Relaxed structures from a DFT study of these cases:
- the reaction Ga* + F* + HCOOH(g) → Ga(HCOO)* + HF(g) at a top Ga atom (originally bonded to 5 F) on amorphous GaF3
- the reaction Ga(HCOO)* + 2 F* → Ga vacancy + GaF2(HCOO)(g) at a top Ga atom (originally bonded to 5 F) on amorphous GaF3
- the reaction Ga* + 3 F* → Ga vacancy + GaF3(g) at a top Ga atom (originally bonded to 5 F) on amorphous GaF3
- the reaction Ga* + 3 F* + HCOOH(g) → Ga vacancy + GaF2(HCOO)(g) + HF(g) at a top Ga atom (originally bonded to 5 F) on amorphous GaF3
- the vacancy left by removing a top Ga atom (originally bonded to 5 F) and 3 F on amorphous GaF3
- a top Ga atom (originally bonded to 5 F) carrying 1 HCOO (the surface has 1 F fewer) on amorphous GaF3

They can include metastable forms and reference structures, such as a clean host or a free molecule. Learned potentials proposed many of the starting structures, and made any amorphous part.

A slab (CF71Ga24HO2), relaxed in r2SCAN+rVV10 with the first 37 atoms held:
99
Lattice="11.8 0 0 0 11.8 0 0 0 30" pbc="T T F"
F 5.499 10.3 6
F 2.721 4.565 6.251
F 8.123 4.655 6.911
F 0.906 1.278 6.956
F 5.497 5.391 7.026
F 10.036 0.454 7.3
F 3.39 7.111 7.346
F 7.75 7.463 7.412
Ga 3.699 5.171 7.524
F 10.577 3.028 7.555
Ga 5.578 10.918 7.602
F 7.37 11.511 7.599
F 5.22 0.968 7.843
Ga 7.06 5.948 7.872
F 0.721 6.88 7.936
F 3.733 10.646 8.024
Ga 11.488 1.407 8.189
F 8.195 2.291 8.338
F 4.308 3.477 8.263
Ga 9.163 3.945 8.331
F 10.085 5.64 8.307
F 1.759 9.291 8.547
Ga 8.721 0.465 8.625
Ga 2.305 7.481 8.839
F 2.752 1.047 8.898
F 10.232 8.165 8.928
F 5.935 9.578 8.884
F 2.911 5.622 9.138
F 5.808 6.727 9.138
F 9.158 10.447 9.086
Ga 2.246 11.035 9.052
F 0.512 11.544 9.05
Ga 4.396 1.905 9.258
F 7.716 4.903 9.253
Ga 11.276 6.661 9.362
F 0.51 2.511 9.515
F 10.194 1.097 9.606
F 3.76 8.16 9.837
F 0.282 5.083 9.905
F 9.917 3.663 9.999
F 4.712 0.169 10.17
F 7.7 0.429 10.221
F 5.967 2.271 10.203
F 1.035 7.475 10.233
Ga 5.639 8.224 10.235
F 7.616 8.208 10.33
Ga 9.266 9.056 10.25
F 3.494 2.792 10.639
F 2.733 10.671 10.814
Ga 11.556 3.565 10.889
F 10.108 6.717 10.888
F 10.908 9.154 11.158
F 8.034 3.106 11.406
F 5.292 9.65 11.38
F 5.831 4.699 11.464
F 1.555 1.132 11.612
Ga 7.07 1.495 11.63
F 1.409 3.797 11.748
F 2.969 5.945 11.732
F 5.404 7.164 11.775
F 8.768 10.06 11.762
Ga 4.365 11.226 11.852
F 11.055 2.141 11.995
F 6.094 0.037 12.306
Ga 2.701 2.562 12.326
F 10.746 4.57 12.251
F 11.188 11.362 12.253
F 8.311 5.715 12.375
F 3.831 1.079 12.625
Ga 4.66 5.585 12.613
F 8.538 0.924 12.735
Ga 7.269 4.216 12.735
F 0.181 6.813 12.66
Ga 10.138 6.243 12.831
F 6.227 2.572 12.922
F 2.219 8.295 12.906
Ga 10.322 9.796 12.889
Ga 0.306 0.991 13.038
F 3.787 3.88 13.061
F 9.625 8.072 13.143
Ga 1.932 6.463 13.218
F 3.63 10.367 13.314
F 1.528 2.25 13.783
F 6.079 5.205 13.825
F 0.089 9.353 13.828
F 3.759 6.507 13.945
F 1.422 11.522 13.941
O 8.409 3.413 14.012
Ga 1.948 9.762 14.029
F 1.452 5.244 14.346
F 9.546 10.706 14.295
F 10.842 1.077 14.395
F 10.013 5.831 14.53
Ga 8.939 0.756 14.555
F 7.423 0.19 15.192
C 8.711 3.363 15.236
F 2.305 9.196 15.613
O 9.069 2.277 15.755
H 8.688 4.261 15.856

A slab (CF71Ga24HO2), relaxed in r2SCAN+rVV10 with the first 37 atoms held:
99
Lattice="11.8 0 0 0 11.8 0 0 0 30" pbc="T T F"
F 5.499 10.3 6
F 2.721 4.565 6.251
F 8.123 4.655 6.911
F 0.906 1.278 6.956
F 5.497 5.391 7.026
F 10.036 0.454 7.3
F 3.39 7.111 7.346
F 7.75 7.463 7.412
Ga 3.699 5.171 7.524
F 10.577 3.028 7.555
Ga 5.578 10.918 7.602
F 7.37 11.511 7.599
F 5.22 0.968 7.843
Ga 7.06 5.948 7.872
F 0.721 6.88 7.936
F 3.733 10.646 8.024
Ga 11.488 1.407 8.189
F 8.195 2.291 8.338
F 4.308 3.477 8.263
Ga 9.163 3.945 8.331
F 10.085 5.64 8.307
F 1.759 9.291 8.547
Ga 8.721 0.465 8.625
Ga 2.305 7.481 8.839
F 2.752 1.047 8.898
F 10.232 8.165 8.928
F 5.935 9.578 8.884
F 2.911 5.622 9.138
F 5.808 6.727 9.138
F 9.158 10.447 9.086
Ga 2.246 11.035 9.052
F 0.512 11.544 9.05
Ga 4.396 1.905 9.258
F 7.716 4.903 9.253
Ga 11.276 6.661 9.362
F 0.51 2.511 9.515
F 10.194 1.097 9.606
F 3.764 8.145 9.845
F 0.306 5.089 9.875
F 9.927 3.69 10.003
F 4.711 0.18 10.176
F 7.638 0.391 10.164
F 5.973 2.294 10.191
F 1.033 7.486 10.23
Ga 5.646 8.217 10.244
F 7.625 8.211 10.323
Ga 9.277 9.065 10.262
F 3.511 2.799 10.635
F 2.725 10.675 10.813
Ga 11.583 3.593 10.876
F 10.143 6.724 10.933
F 10.896 9.22 11.183
F 8.07 3.054 11.426
F 5.237 9.627 11.399
F 1.575 1.142 11.648
Ga 7.038 1.465 11.567
F 5.976 4.66 11.55
F 1.453 3.818 11.722
F 3.083 5.961 11.778
F 5.494 7.14 11.786
F 8.73 10.057 11.769
F 11.069 2.159 11.945
Ga 4.338 11.226 11.853
F 6.086 0.002 12.283
Ga 2.728 2.585 12.329
F 10.836 4.589 12.269
F 11.18 11.428 12.31
F 8.547 0.857 12.577
F 3.861 1.103 12.619
F 8.447 5.552 12.6
F 0.312 6.808 12.649
Ga 4.801 5.541 12.661
Ga 7.405 4.051 12.884
Ga 10.265 6.267 12.891
Ga 10.269 9.876 12.928
F 6.273 2.484 12.953
Ga 0.306 1.068 13.063
F 3.856 3.863 13.064
F 2.288 8.296 13.142
F 9.667 8.106 13.159
Ga 2.049 6.447 13.262
F 3.547 10.443 13.33
F 1.55 2.315 13.786
F 0.066 9.408 13.844
F 6.195 5.05 13.921
F 3.912 6.462 13.985
F 1.338 11.606 14.047
F 8.503 3.032 14.087
Ga 1.895 9.84 14.126
F 9.479 10.904 14.246
Ga 8.928 1.113 14.373
F 10.79 1.384 14.36
F 1.576 5.228 14.389
F 10.262 5.939 14.599
O 7.119 0.57 15.055
F 2.302 9.459 15.754
C 7.594 0.715 16.214
O 8.801 1.09 16.33
H 6.986 0.52 17.099

A slab (CF71Ga24HO2), relaxed in r2SCAN+rVV10 with the first 37 atoms held:
99
Lattice="11.8 0 0 0 11.8 0 0 0 30" pbc="T T F"
F 5.499 10.3 6
F 2.721 4.565 6.251
F 8.123 4.655 6.911
F 0.906 1.278 6.956
F 5.497 5.391 7.026
F 10.036 0.454 7.3
F 3.39 7.111 7.346
F 7.75 7.463 7.412
Ga 3.699 5.171 7.524
F 10.577 3.028 7.555
Ga 5.578 10.918 7.602
F 7.37 11.511 7.599
F 5.22 0.968 7.843
Ga 7.06 5.948 7.872
F 0.721 6.88 7.936
F 3.733 10.646 8.024
Ga 11.488 1.407 8.189
F 8.195 2.291 8.338
F 4.308 3.477 8.263
Ga 9.163 3.945 8.331
F 10.085 5.64 8.307
F 1.759 9.291 8.547
Ga 8.721 0.465 8.625
Ga 2.305 7.481 8.839
F 2.752 1.047 8.898
F 10.232 8.165 8.928
F 5.935 9.578 8.884
F 2.911 5.622 9.138
F 5.808 6.727 9.138
F 9.158 10.447 9.086
Ga 2.246 11.035 9.052
F 0.512 11.544 9.05
Ga 4.396 1.905 9.258
F 7.716 4.903 9.253
Ga 11.276 6.661 9.362
F 0.51 2.511 9.515
F 10.194 1.097 9.606
F 3.762 8.161 9.838
F 0.295 5.085 9.891
F 9.919 3.673 9.998
F 4.721 0.162 10.166
F 7.714 0.427 10.235
F 5.961 2.264 10.215
F 1.036 7.483 10.23
Ga 5.638 8.223 10.238
F 7.616 8.21 10.329
Ga 9.268 9.058 10.253
F 3.484 2.777 10.638
F 2.731 10.677 10.813
Ga 11.565 3.575 10.878
F 10.123 6.705 10.89
F 10.904 9.19 11.165
F 8.013 3.128 11.375
F 5.275 9.647 11.399
F 5.843 4.685 11.477
Ga 7.08 1.502 11.627
F 1.538 1.114 11.671
F 1.42 3.799 11.737
F 2.995 5.962 11.74
F 5.433 7.161 11.778
F 8.746 10.067 11.757
Ga 4.354 11.236 11.846
F 11.048 2.137 11.945
F 6.103 0.032 12.313
Ga 2.691 2.561 12.335
F 10.775 4.559 12.259
F 8.352 5.663 12.434
F 11.13 11.391 12.359
F 3.852 1.099 12.615
Ga 4.682 5.575 12.625
F 0.22 6.821 12.63
F 8.519 1.085 12.81
Ga 7.289 4.189 12.756
Ga 10.184 6.228 12.852
Ga 10.302 9.778 12.912
F 6.25 2.557 12.96
F 2.245 8.322 12.968
Ga 0.254 1.045 13.092
F 3.797 3.875 13.055
F 9.592 8.047 13.083
Ga 1.961 6.484 13.227
F 3.584 10.434 13.326
F 1.522 2.282 13.799
F 6.111 5.185 13.833
F 0.082 9.333 13.829
F 8.436 3.393 14.02
F 3.8 6.512 13.951
F 1.327 11.557 14.031
Ga 1.914 9.806 14.065
F 1.49 5.25 14.338
F 10.752 1.373 14.386
O 9.477 10.634 14.352
Ga 8.884 1.637 14.639
F 10.123 5.899 14.557
C 8.266 10.756 14.715
H 7.626 9.869 14.788
O 7.78 0.062 15.026
F 2.325 9.282 15.649
F 8.979 2.14 16.293

A slab (CF71Ga24HO2), relaxed in r2SCAN+rVV10 with the first 37 atoms held:
99
Lattice="11.8 0 0 0 11.8 0 0 0 30" pbc="T T F"
F 5.499 10.3 6
F 2.721 4.565 6.251
F 8.123 4.655 6.911
F 0.906 1.278 6.956
F 5.497 5.391 7.026
F 10.036 0.454 7.3
F 3.39 7.111 7.346
F 7.75 7.463 7.412
Ga 3.699 5.171 7.524
F 10.577 3.028 7.555
Ga 5.578 10.918 7.602
F 7.37 11.511 7.599
F 5.22 0.968 7.843
Ga 7.06 5.948 7.872
F 0.721 6.88 7.936
F 3.733 10.646 8.024
Ga 11.488 1.407 8.189
F 8.195 2.291 8.338
F 4.308 3.477 8.263
Ga 9.163 3.945 8.331
F 10.085 5.64 8.307
F 1.759 9.291 8.547
Ga 8.721 0.465 8.625
Ga 2.305 7.481 8.839
F 2.752 1.047 8.898
F 10.232 8.165 8.928
F 5.935 9.578 8.884
F 2.911 5.622 9.138
F 5.808 6.727 9.138
F 9.158 10.447 9.086
Ga 2.246 11.035 9.052
F 0.512 11.544 9.05
Ga 4.396 1.905 9.258
F 7.716 4.903 9.253
Ga 11.276 6.661 9.362
F 0.51 2.511 9.515
F 10.194 1.097 9.606
F 3.764 8.144 9.843
F 0.306 5.09 9.882
F 9.923 3.687 10.005
F 4.704 0.182 10.178
F 7.648 0.393 10.171
F 5.978 2.291 10.179
F 1.031 7.487 10.23
Ga 5.646 8.218 10.241
F 7.625 8.211 10.323
Ga 9.275 9.067 10.265
F 3.52 2.811 10.633
F 2.723 10.669 10.813
Ga 11.579 3.592 10.875
F 10.136 6.714 10.931
F 10.88 9.215 11.201
F 8.065 3.054 11.446
F 5.235 9.624 11.395
F 5.963 4.668 11.55
F 1.598 1.137 11.627
Ga 7.031 1.464 11.57
F 1.45 3.806 11.731
F 3.071 5.953 11.769
F 5.486 7.146 11.786
F 8.716 10.061 11.774
F 11.084 2.142 11.929
Ga 4.338 11.22 11.856
Ga 2.752 2.592 12.325
F 10.827 4.575 12.273
F 11.17 11.421 12.323
F 6.081 11.793 12.275
F 8.504 0.862 12.626
F 3.861 1.097 12.621
F 8.433 5.542 12.606
F 0.292 6.797 12.648
Ga 4.791 5.557 12.66
F 6.226 2.488 12.928
Ga 7.371 4.048 12.896
Ga 10.243 6.258 12.888
Ga 0.341 1.051 13.024
Ga 10.233 9.88 12.951
F 3.852 3.877 13.073
F 2.264 8.288 13.089
F 9.65 8.094 13.166
Ga 2.03 6.437 13.25
F 3.54 10.426 13.325
F 1.591 2.294 13.787
F 0.046 9.408 13.842
F 6.17 5.072 13.921
F 3.881 6.476 13.978
F 1.349 11.589 14.045
F 8.405 3.033 14.136
Ga 1.887 9.811 14.099
F 9.454 10.894 14.281
O 10.81 1.408 14.354
F 1.559 5.22 14.383
Ga 8.642 1.068 14.47
F 10.263 5.902 14.594
F 7.093 0.568 15.052
C 10.762 1.558 15.629
F 2.235 9.399 15.733
O 9.643 1.445 16.153
H 11.664 1.778 16.201
